sapphire (alumina), V_O-Cl_O, charge +1, atom: Cl with 4 Al at 2.15 to 2.29 Å and 9 O at 2.64 to 2.78 Å, part of the defect / r²SCAN ΔSCF (remark: such values missed their lab check, which had only other elements) / Cl 2p core-level binding energy shift relative to substitutional Cl on the O site in charge state +1 -0.23 eV / initial-state component of the Cl 2p XPS chemical shift, referenced to chlorine substituting for oxygen in the +1 charge state -0.08 eV / core-hole screening contribution to the Cl 2p binding-energy shift with respect to substitutional Cl_O with charge +1 -0.15 eV